Compound & Space group & Method & Formation energy [eV atom⁻¹] \\
\hline
CsCoO$_2$ & P2$_1$2$_1$2$_1$, No. 19 & DFT-HSE06 & -1.4 \\
Li$_2$Al$_2$VO$_5$ & R3m, No. 160 & r²SCAN+U & -2.8 \\